When Al₂Sr₃O₆ in R32 is calculated with the study of doping limits (r2SCAN, against HSE06's band edges), the n-type doping limit below the conduction band minimum is 0.76 eV.
We ran the study of doping limits (r2SCAN, against HSE06's band edges) on Rb2Zn3O4 in C2/c and found that its n-type doping limit below the conduction band minimum is -0.25 eV and its Fermi-level limit for hole doping, measured upward from the top of the valence band is 0.30 eV.
When Zn₂CdS₃ in Cc is calculated with the study of doping limits (r2SCAN, against HSE06's band edges), the n-type doping limit below the conduction band minimum is -0.20 eV, the Fermi-level limit for hole doping, measured upward from the top of the valence band is -0.17 eV and the larger of the doping-limit offsets E_C − E_lim(n) and E_lim(p) − E_V is -0.17 eV.
When As₂Te₃ in P2₁/m is calculated with the study of doping limits (r2SCAN+rVV10, against HSE06's band edges), the n-type doping limit below the conduction band minimum is 0.28 eV and the Fermi-level limit for hole doping, measured upward from the top of the valence band is -0.10 eV.
We ran the study of doping limits (r2SCAN+rVV10, against HSE06's band edges) on Mg2InSbN4 in Pmn21 and found that its n-type doping limit below the conduction band minimum is -0.009 eV and its Fermi-level limit for hole doping, measured upward from the top of the valence band is 1.46 eV.
When MgHgSe2 in Pmn21 is calculated with the study of doping limits (r2SCAN, against HSE06's band edges), the n-type doping limit below the conduction band minimum is -0.43 eV and the Fermi-level limit for hole doping, measured upward from the top of the valence band is 0.10 eV.
We ran the study of doping limits (r2SCAN, against HSE06's band edges) on CdAg₂SiTe₄ in I-42m and found that its n-type doping limit below the conduction band minimum is 0.59 eV, its Fermi-level limit for hole doping, measured upward from the top of the valence band is 0.07 eV and its doping limit (lesser of n-type and p-type) is 0.07 eV.
When La3Ag3Sb4 in I-43d is calculated with the study of doping limits (r2SCAN, against HSE06's band edges), the n-type doping limit below the conduction band minimum is 0.27 eV and the Fermi-level limit for hole doping, measured upward from the top of the valence band is -0.33 eV.